Task: estimate the HSE06 hybrid DFT result for CuAg2InP2O8 (space group C2/m, No. 12) (remark: doubtful: the cell and its end members may not have kept one structure).
Answer: E_mix (ref. Ag3InP2O8 and Cu3InP2O8, both C2/m) -22.17 meV per atom